DFT results

## SbC2N2F5 [Cmcm, No. 63], (011) facet
r²SCAN+rVV10 results
surface energy per unit area: 0.16 J/m^2

## RhSc2 [P4/mmm, No. 123]
r2SCAN meta-GGA results
remark: the magnetic order is undecided
total magnetic moment per atom: 0.33 μ_B/atom

## Pd2CoMn2 [I4/mmm, No. 139]
r2SCAN meta-GGA results
remark: the magnetic order is undecided
maximum local moment m_max: 3.69 μB
volume magnetization μ0M: 0.00 T
absolute DOS spin polarization at EF: 0.00 %
magnetic energy difference ΔE = E_other − EFM (lowest-energy other order): -2 meV per magnetic atom

## Y2ZnGeO6 [C2/c]
r2SCAN meta-GGA results
formation energy per atom: -2.86 eV atom⁻¹

## Sn6Ge [R-3]
r2SCAN meta-GGA results
V/N: 33.4 Å³ per atom

## K2NaAlH6 [Fm-3m]
r2SCAN meta-GGA results
H2 release energy: 1.10 eV per molecule
mass of H2 liberated in step 1 per unit mass of starting material: 2.75 %

## Pd9V2Ti [P-3m1, No. 164], (20-21) facet
r2SCAN meta-GGA results
work function: 4.72 eV

## ScBe4C2N [P21/m]
r2SCAN meta-GGA results
bulk modulus K: 204 GPa

## BeHgO2 [Immm, No. 71]
r²SCAN+rVV10 results
total magnetic moment per atom: 0.00 μ_B/atom

## Sn2InCo [Cm, No. 8]
r2SCAN meta-GGA results
total magnetic moment per atom: 0.00 μ_B/atom

## clinopyroxene ZnSiO3 [C2/c], no spin
r²SCAN+U results
formation energy per atom: -2.55 eV atom⁻¹
observed: ZnSiO3 (monoclinic, C2/c): formation enthalpy -1262 kJ/mol (298 K)

## Ti2BeO5 [Cmcm, No. 63]
HSE06 hybrid DFT results
computed smallest direct band-gap energy Eg,dir: 4.26 eV
theoretical density: 3.75 g/cc
decomposition energy (negative if stable): 172 meV atom⁻¹